{"compound": "rutile GeO2", "space_group": "P42/mnm", "system": "vanadium replacing Ge, charge 0, spin 1/2, about D2h symmetry, nucleus: Ge with 6 O at 1.88 to 1.91 Å, 3.43 Å from the atom with the most spin, mean of 4 alike", "method": "DD-PBE0 on HSE06 geometries", "quadrupole coupling eQVzz/h of ⁷³Ge [MHz]": 16.3, "net spin on the atom (in its Voronoi cell) [electrons]": 0.003}